Computed values

| Formula | Space group | Case | Theory | Remark | Result |
|---|---|---|---|---|---|
| V_O + N near the interface of a-SiO2 on a-InGaZnO4 (model 2) | - | d_int = 1.3 Å (in a-InGaZnO4, from interface #2) | HSE06 | one site in one model; a lower structure may be missing; includes a wider rearrangement of the stack; not checked against measurements | ΔE_pass relative to N2 molecules, E_F at mid-gap of a-InGaZnO4 (negative = exothermic) 2.02 eV; reaction energy of passivation by NH3 with release of 3/2 H2, Fermi level at midgap of amorphous InGaZnO4 (negative = exothermic) 3.13 eV |
| Ni(ads) on NiSi(111), mixed Ni–Si termination | - | surface cell area 1.16 nm² | rev-vdW-DF2 | not checked against measurements | integral formation energy per adsorbate at 0.9 nm⁻², Ni(s) reference -0.51 eV; integral formation energy per adsorbate at 2.6 nm⁻², Ni(s) reference -0.53 eV; integral formation energy per adsorbate at 5.2 nm⁻², Ni(s) reference -0.32 eV; integral formation energy per adsorbate at 7.8 nm⁻², Ni(s) reference -0.23 eV |
| non-crystalline InGaZnO4 formed by cooling at 3 kelvin per picosecond | - | O atom (of those within 4 Å) whose 1s level changes most at an O vacancy (charge +2) | LAK ΔSCF on r²SCAN geometries | not checked against measurements; a learned potential made the glass; without the cell's charged background, about 0.2 eV higher per unit of positive charge; some sites aren't minima in HSE06; some sites include a lasting rearrangement of the glass | average O 1s binding energy shift of the 3 O atoms coordinated by 1 In, 1 Ga and 1 Zn, with respect to the O average in the defect-free film -0.06 eV; average O 1s binding energy shift of the 3 O atoms coordinated by 1 In, 1 Ga and 2 Zn, with respect to the O average in the defect-free film 0.43 eV |
| EtOH adsorbed on β-Si3N4(0001) with 6.0 NH2 and 6.0 NH per nm² | - | coverage 0.67 per nm², intact | ωB97M-V//r²SCAN+rVV10 | not checked against measurements | adsorption energy E_ads (negative = exothermic) -0.54 eV |
| reaction Ru(chd)* + O* → Ru(cyclo[CH2CHCHCHCHCH])* + OH* on Ru(10-15) | - | chd: 1,3-cyclohexadiene | rev-vdW-DF2 | the barrier may be far too high, as the path may not begin at the reactant's lowest pose | breaking C-H bond distance at the TS 1.50 Å; H-O bond length in the transition state (forming bond) 1.25 Å; modulus of the imaginary harmonic frequency of the transition structure on a rigid slab 1370 1/cm; net Bader charge of the adsorbate at the transition state -0.86 e; ZPE difference between transition state and initial state -0.14 eV |
| C | Fd-3m | O on C's site next to a vacancy of C, charge -2, spin 1, about Cs symmetry, nucleus: C with 4 C at 1.54 to 1.56 Å, 4.42 Å from the atom with the most spin, mean of 2 alike | HSE06 | - | ¹³C hyperfine tensor eigenvalue with the smallest absolute value 12.8 MHz; intermediate-magnitude principal value of the ¹³C hyperfine tensor 12.9 MHz; largest-magnitude principal value of the ¹³C hyperfine tensor 18.4 MHz; part of the ¹³C hyperfine constant a_iso due to core-electron spin polarization -1.65 MHz |
| Ge(111), with one Cl on each top Ge atom | - | etch step Cl2(g) → Cl (near the surface, with no covalent bond to it) + Cl (on its neighbour Ge), with the surface's Ge-Ge parted (the first reaction of Cl2 near the Ge-Ge back bond of (*Ge)3GeCl), 1.25 nm² cell | r²SCAN+rVV10 | this method missed its lab check on barriers; another bond may react more easily; its electronic state is in doubt | ΔE‡ relative to the adsorbed state 1.54 eV; transition-state energy relative to the separated reactants 1.38 eV; reverse barrier 0.16 eV; maximum energy climb along the reaction path, from any state to a later one 1.54 eV |
| NiCp2 adsorbed on bare CoSi2(111), ending in a Si-Co-Si trilayer | - | molecular adsorption, coverage 0.91 nm⁻² | rev-vdW-DF2 | partly dissociated, with a bond stretched by over 18% | minimum Ni-Si distance between adsorbate Ni and surface Si 2.30 Å |
| AlN(10-10), with one OH on each top Al and one H on each top N | - | surface O atom (bonded to Al, and to Si of the adsorbate; level with the adsorbate-free surface's top heavy atom) beside the adsorbed product of the step O-H* + SiMe3(NMe2) → O-SiMe3* + HNMe2, coverage 1.08 per nm² | r²SCAN ΔSCF on r²SCAN+rVV10 geometries | its lab check passed, but had no case like this; the surface is metastable, as it has a lower form; the product may have lower forms | O 1s BE (vs. E_vac of the adsorbate-free surface, one-point calibration to experiment) 535.68 eV |
| clean MgO(100) slab | - | C atom (bonded to O and W; one of 5 alike) of intact adsorbed W(CO)6, 0.71 nm⁻² coverage | r²SCAN+rVV10 | - | bonded C–O distance 1.16 Å; bonded C–W distance 2.00 Å; vertical distance above the highest heavy atom of the adsorbate-free surface 2.7 Å |
| interstitial O at the coincidence interface of B20 CoSi(001) with Ta-terminated WC-type TaN(0001) | - | one solute atom per 1.54 nm², matched at 8:21 surface cells, rotated by 0°, TaN strained by -0.5% and -1.5% | RPBE | the same calculation in r2SCAN missed its lab check; an idealized interface, with no sites tried inside the TaN; the interface was relaxed in a higher electronic state; the host has moments that may be an artifact; the conductor would break within itself first | Rice-Wang ΔW_sep per solute, solute retained on the cleaved TaN surface (< 0 embrittling) -3.00 eV |
| CHCCHCO* fragmentation step giving CHCCH* + CO* on an Rh(111) slab | - | - | r²SCAN+rVV10//rev-vdW-DF2 | not checked against measurements; the slab's lower magnetic state isn't used | ΔE of reaction with adsorbates at infinite separation -0.78 eV |